Calculated properties

At the PBEsol on HSE06 geometries level, a pair made of Hf substituting for Ge and N substituting for O in α-quartz germanium dioxide (P3_121) (charge +1, spin 1, about C1 symmetry, nucleus: Ge with 3 O at 1.73 Å and 1 N at 1.90 Å, 1.9 Å from the atom with the most spin) (remark: the isotropic part lacks core polarization) shows an isotropic ⁷³Ge hyperfine coupling a of 16.7 MHz and an axial ⁷³Ge hyperfine coupling b (A∥ = a + 2b) of 0.53 MHz.